Computed values

## Ni3Si in No. 221, one P atom captured by the Si monovacancy, P adjacent to 12 Ni
r2SCAN+rVV10 on rescaled r2SCAN geometries results
remark: not checked against measurements; the small cell strains the interstitial, raising its energy
binding energy E_b between the vacancy and the P interstitial (zero-point vibrations omitted, positive if binding is favourable): 6.27 eV
E_b(P–vacancy) for interstitial P (positive = bound, incl. r²SCAN ZPE): 6.31 eV